First-principles data

* Pd$_{6}$Ba$_{2}$GeSb (C2/m): r2SCAN meta-GGA reflectance at 450 nm 51 %, reflectance at 550 nm 50 %, reflectance at 633 nm 49 %, reflectance at 650 nm 49 %
* W-Mn-Ru-Al compound WMnRuAl (F$\bar{4}$3m): r2SCAN meta-GGA reflectance at 450 nm 61 %, reflectance at 550 nm 62 %, reflectance at 633 nm 59 %, reflectance at 650 nm 60 %
* Ti-Rh compound Ti$_{3}$Rh$_{5}$ (Pbam): r2SCAN meta-GGA reflectance at 450 nm 58 %, reflectance at 550 nm 56 %, reflectance at 633 nm 56 %, reflectance at 650 nm 56 %
* Ba2MgPt2Sn3 (Cm): r2SCAN meta-GGA reflectance at 450 nm 42 %, reflectance at 550 nm 45 %, reflectance at 633 nm 46 %, reflectance at 650 nm 46 %
* tantalum tungsten germanide (Ta$_{2}$WGe$_{6}$) (C222): r2SCAN meta-GGA reflectance at 450 nm 55 %, reflectance at 550 nm 57 %, reflectance at 633 nm 56 %, reflectance at 650 nm 56 %
* Sc-Au-Ga compound Sc$_{2}$AuGa (Fm$\bar{3}$m): r2SCAN meta-GGA reflectance at 450 nm 43 %, reflectance at 550 nm 42 %, reflectance at 633 nm 40 %, reflectance at 650 nm 41 %
* Ca-La-Ni-Zn compound CaLaNiZn (Amm2): r2SCAN meta-GGA reflectance at 450 nm 54 %, reflectance at 550 nm 58 %, reflectance at 633 nm 60 %, reflectance at 650 nm 59 %
* Li-Mg-Pb compound Li$_{2}$MgPb (Fm$\bar{3}$m): r2SCAN meta-GGA reflectance at 450 nm 74 %, reflectance at 550 nm 74 %, reflectance at 633 nm 58 %, reflectance at 650 nm 57 %
* SnSc$_{6}$As$_{2}$Te$_{3}$ (C2/m): r2SCAN meta-GGA reflectance at 450 nm 36 %, reflectance at 550 nm 35 %, reflectance at 633 nm 37 %, reflectance at 650 nm 38 %
* tantalum iron boride (TaFe$_{2}$B$_{2}$) (I4/mmm): r2SCAN meta-GGA reflectance at 450 nm 52 %, reflectance at 550 nm 53 %, reflectance at 633 nm 55 %, reflectance at 650 nm 55 %
* Y-Zr-Al compound Y$_{4}$ZrAl$_{5}$ (P4/mmm): r2SCAN meta-GGA reflectance at 450 nm 57 %, reflectance at 550 nm 60 %, reflectance at 633 nm 61 %, reflectance at 650 nm 61 %
* B2 VRu (Pm-3m): r2SCAN meta-GGA reflectance at 450 nm 64 %, reflectance at 550 nm 57 %, reflectance at 633 nm 59 %, reflectance at 650 nm 58 %
* Ca-Y-Cu compound Ca$_{2}$YCu$_{2}$ (P4/mbm): r2SCAN meta-GGA reflectance at 450 nm 52 %, reflectance at 550 nm 60 %, reflectance at 633 nm 61 %, reflectance at 650 nm 61 %
* Ta-Pd-Cu compound TaPd$_{4}$Cu (C2/m): r2SCAN meta-GGA reflectance at 450 nm 53 %, reflectance at 550 nm 56 %, reflectance at 633 nm 58 %, reflectance at 650 nm 58 %
* barium rhodium silicide (Ba$_{2}$Rh$_{2}$Si) (C2/c): r2SCAN meta-GGA reflectance at 450 nm 50 %, reflectance at 550 nm 48 %, reflectance at 633 nm 47 %, reflectance at 650 nm 48 %
* cobalt tin phosphide (Co$_{2}$SnP) (Pmmn): r2SCAN meta-GGA reflectance at 450 nm 41 %, reflectance at 550 nm 45 %, reflectance at 633 nm 51 %, reflectance at 650 nm 52 %
* Ti$_{2}$SiAs$_{3}$ (P$\bar{4}$m2): r2SCAN meta-GGA reflectance at 450 nm 55 %, reflectance at 550 nm 56 %, reflectance at 633 nm 53 %, reflectance at 650 nm 52 %
* Ca4Pd3Ag (Pmm2): r2SCAN meta-GGA reflectance at 450 nm 48 %, reflectance at 550 nm 55 %, reflectance at 633 nm 60 %, reflectance at 650 nm 61 %
* Sn$_{2}$AsTe (R$\bar{3}$m): r²SCAN+rVV10 reflectance at 450 nm 74 %, reflectance at 550 nm 71 %, reflectance at 633 nm 76 %, reflectance at 650 nm 76 %
* V-Mo-Cr compound V$_{4}$Mo$_{2}$Cr$_{3}$ (P$\bar{3}$m1): r2SCAN meta-GGA reflectance at 450 nm 58 %, reflectance at 550 nm 60 %, reflectance at 633 nm 61 %, reflectance at 650 nm 62 %
* Gd$_{2}$CBr (P6$_{3}$/mmc): r2SCAN meta-GGA reflectance at 450 nm 29 %, reflectance at 550 nm 22 %, reflectance at 633 nm 23 %, reflectance at 650 nm 23 %
* NbCo2B2 (P21/m): r2SCAN meta-GGA reflectance at 450 nm 52 %, reflectance at 550 nm 55 %, reflectance at 633 nm 57 %, reflectance at 650 nm 57 %
* Ba-Ca-Pd compound BaCaPd (P2$_{1}$/m): r2SCAN meta-GGA reflectance at 450 nm 36 %, reflectance at 550 nm 51 %, reflectance at 633 nm 53 %, reflectance at 650 nm 55 %
* V-Fe-Ni compound VFe$_{2}$Ni (P4/mmm): r2SCAN meta-GGA reflectance at 450 nm 61 %, reflectance at 550 nm 64 %, reflectance at 633 nm 64 %, reflectance at 650 nm 63 %